Calculated properties

| Formula | System | Theory | Remark | Result |
|---|---|---|---|---|
| nitrogen vacancy near the Al2SiO5/GaN(0001) interface | 4.1 Å into the GaN from interface 1, the Ga face, (0001), of GaN against Al2SiO5, total charge +1, reaction: the N vacancy + H2 → 2 H on its cations | HISS | one path at one site in one model; the H2 is bound to the site; the climb out of an intermediate well exceeds this barrier; more than one step, with one saddle converged; not checked against measurements | forward barrier 0.04 eV |
| intact Si-O bond near the HfSiO4/Si interface on the (001) face | 0.1 Å into the Si from interface 1, the upper (001) face of Si against HfSiO4, total charge 0, reaction: among the atoms of Si-O + H2O, a step that breaks O-H and forms Si-O and O-H | hybrid DFT (HSE06) | one path at one site in one model; a more direct path may be much lower; not checked against measurements | forward barrier 1.64 eV; reverse barrier 0.49 eV |
| a Ge dangling bond (backed by three Ge) near the interface of HfO2 on Ge(001) | 0.7 Å into the Ge from interface 2, the lower (001) face of Ge against HfO2, total charge 0, reaction: Ge-H + HF → Ge-F + H2 | RPBE | one path at one site in one model; an end point may not be fully relaxed; more than one step, with one saddle converged; the path dips below its start; HSE06 and r2SCAN have different tops; not checked against measurements | forward barrier 1.51 eV |
| near-interface V_O for SiO2 on the polar c-plane faces of 4H-SiC | 5.2 Å into the amorphous SiO2 from interface 1, the Si face, (0001), of 4H-SiC against SiO2, total charge 0, reaction: Si-Si + a free H atom → Si• + H-Si, or a bridge of H | DFT (r2SCAN) | one path at one site in one model; the start is hardly a minimum; the climb out of an intermediate well exceeds this barrier; more than one step, with one saddle converged; not checked against measurements | forward barrier 0.02 eV |